First-principles data

cubic calcium ferrate(IV)
functional: DFT (LDA)
computed band gap: 0.00 eV

monoclinic Cs2Pb2Se4Sr (C2/m, No. 12)
functional: SevenNet-l3i5 (machine-learned potential)
softest optical mode frequency at q = 0 (negative if unstable): 21.91 1/cm

tetragonal CaCl2I2Rb2 (I4/mmm, No. 139)
functional: PET-MAD-S 1.6 (machine-learned potential)
volume: 38.4 Å3/atom

La6BiO12 (R-3)
functional: MACE-MPA-0 (machine-learned potential)
softest optical mode frequency at q = 0 (negative if unstable): 78.30 1/cm